{"compound": "CdAs2", "space_group": "Aea2", "system": "temperature: 300, bands: hse06, carriers: holes, doping: 19", "method": "perturbation theory (r2SCAN)", "ion-clamped dielectric constant passed to AMSET": 10.6}
{"compound": "stannite Cu2HgSiTe4", "space_group": "I-42m", "method": "perturbation theory (r2SCAN)", "ion-clamped dielectric constant passed to AMSET": 13.6}
{"compound": "orthorhombic FeSi2", "method": "perturbation theory (r2SCAN)", "ion-clamped dielectric constant passed to AMSET": 21.0}
{"compound": "wurtzite GaP", "system": "temperature: 900, bands: hse06, carriers: electrons, doping: 19", "method": "perturbation theory (r2SCAN)", "ion-clamped dielectric constant passed to AMSET": 9.2}